When HfS2 (hafnium disulfide) in #137 is calculated with PET-MAD-S 1.6 (machine-learned potential), the ΔHf is -1.55 eV per atom.

When MoP (molybdenum phosphide) in #194 is calculated with LDA (remark: doubtful: it includes the strain energy of another functional's geometry), the ΔHf is -0.70 eV per atom.

We ran PBEsol on GaBAs2 in #160 and found that its ΔHf is 0.04 eV per atom.

When Nb2Mo2SSe7 in #156 is calculated with PBE+rVV10L (remark: doubtful: it includes the strain energy of another functional's geometry), the ΔHf is -0.77 eV per atom.

When Hf2Zr2C3P in #166 is calculated with optB88-vdW, the ΔHf is -1.14 eV per atom.

We ran PBEsol on In3P2As in #9 and found that its ΔHf is -0.20 eV per atom.

When Hf2ZrNbO8 in #21 is calculated with r2SCAN (remark: doubtful: it includes the strain energy of another functional's geometry), the ΔHf is -3.49 eV per atom.

We ran PBE+D3 on GaAlO3 in #8 (remark: doubtful: it includes the strain energy of another functional's geometry) and found that its ΔHf is -2.46 eV per atom.

When Al6C3O2 in #166 is calculated with MACE-MPA-0 (machine-learned potential), the ΔHf is -0.76 eV per atom.

When Mg6PAs3 in #166 is calculated with SevenNet-0 (machine-learned potential), the ΔHf is -0.51 eV per atom.

We ran PET-OMat-S (machine-learned potential) on CoNi3Si2 in #164 and found that its ΔHf is -0.47 eV per atom.

We ran SevenNet-0 (machine-learned potential) on NaLiO in F-43m and found that its ΔHf is -1.42 eV per atom.